We ran HSE06 on near-interface In_Si in a-SiO2/a-InGaZnO4 (model 2) (interface 1, depth 5.7 Å into a-SiO2, 4 oxygen neighbors) (remark: one site in one model; this method missed its lab check) and found that its (0/-1) charge transition level above the a-InGaZnO4 VBM is 0.46 eV, its Ec − E(0/-1), amorphous InGaZnO4 is 2.16 eV, its (0/-1) charge transition level above the a-SiO2 VBM is 1.62 eV and its Ec − E(0/-1), amorphous SiO2 is 5.85 eV.

We ran HSE06 on C on O's site with added H near the interface of amorphous HfO2 on amorphous InGaZnO4 (0.9 Å into the amorphous InGaZnO4 from interface 1) (remark: one site in one model; a metastable level; the glass itself may hold the carrier; includes a wider rearrangement of the stack; an unsure charge correction; this method missed its lab check) and found that its (+4/+3) charge transition level above the a-InGaZnO4 VBM is 2.24 eV.